Density: theory against experiment

Cu2CoSnS4 (I-42m): calculated: r2SCAN 4.63 g/cm³; PBE 4.556 g/cm³ | measured: 4.56 g/cm³ (tetragonal, calculated from lattice parameters, X-ray); 4.577 g/cm³ (tetragonal, calculated from lattice parameters, X-ray)
BiPO4 (P3121): calculated: PBE 6.17 g/cm³ | measured: 5.534 g/cm³ (ximengite, X-ray)
BaVS3 (P63/mmc): calculated: PBEsol 4.515 g/cm³ | measured: 4.28 g/cm³ (hexagonal, X-ray diffraction)
D022-Mn3Ga (I4/mmm): calculated: r2SCAN 7.313 g/cm³; PBE 7.7 g/cm³ | measured: 7184 kg/m³, or 7.184 g/cm³ (tetragonal, 300 K, from X-ray cell)
Ca2Mg5Si8O22F2 (C2/m): calculated: r2SCAN 3.01 g/cm³ | measured: 3.018 g/cm³ (fluor-tremolite, X-ray); 3.019 g/cm³ (fluor-tremolite, 293 K)
Ag3PO4 (P-43n): calculated: r2SCAN 6.37 g/cm³; PBEsol 6.526 g/cm³; HSE06 6.22 g/cm³ | measured: 6.37 g/cm³
Tl3SiTe3 (P-1): calculated: r2SCAN+rVV10 7.29 g/cm³; r2SCAN 6.93 g/cm³ | measured: 7.37 g/cm³ (triclinic, X-ray density from lattice parameters)
IF7 (Aea2): calculated: r2SCAN+rVV10 3.92 g/cm³ | measured: 3.62 g/cm³ (I, orthorhombic, 128 K)
marcasite RuP2: calculated: PBE 6.133 g/cm³; r2SCAN 6.19 g/cm³; HSE06 6.32 g/cm³ | measured: 6.26 g/cm³ (loellingite, 298 K); 6.261 g/cm³ (x-ray)
CdCl2-type NiCl2 (R-3m): calculated: r2SCAN 3.44 g/cm³; rVV10 3.574 g/cm³; r2SCAN+U+rVV10 3.6 g/cm³ | measured: 3.55 g/cm³ (hexagonal, 298 K); 3.6 g/cm³; 3.54 g/cm³
Ti3S4 (C2/m): calculated: r2SCAN 3.75 g/cm³ | measured: 3.798 g/cm³ (monoclinic superstructure of NiAs type, powder, pycnometry)
Mg2Al4Si5O18 (Cccm): calculated: r2SCAN 2.5 g/cm³ | measured: 2.5 g/cm³ (cordierite); 2.513 g/cm³ (cordierite, X-ray diffraction); 2.505 g/cm³ (cordierite, X-ray density)
β-Pu2O3: calculated: r2SCAN+U 11.77 g/cm³; r2SCAN 11.91 g/cm³; PBEsol 12.71 g/cm³ | measured: 11.47 g/cm³ (β, hexagonal); 11.2 g/cm³ (hexagonal, theoretical density)
Rb2Mn2(SO4)3 langbeinite: calculated: r2SCAN+U 3.53 g/cm³ | measured: 3.542 g/cm³ (langbeinite, X-ray density); 3.546 g/cm³ (langbeinite, X-ray density)
RuO2 (P42/mnm): calculated: r2SCAN 7.064 g/cm³; LDA 7.339 g/cm³; PBE 6.918 g/cm³ | measured: 7 g/cm³; 6.97 g/cm³ (tetragonal, relative density); 7.05 g/cm³ (tetragonal, 298 K)
Y3CuSnSe7 (P63): calculated: r2SCAN 5.66 g/cm³; r2SCAN+rVV10 5.77 g/cm³; HSE06 5.71 g/cm³ | measured: 5.8564 g/cm³ (hexagonal, calculated from X-ray cell)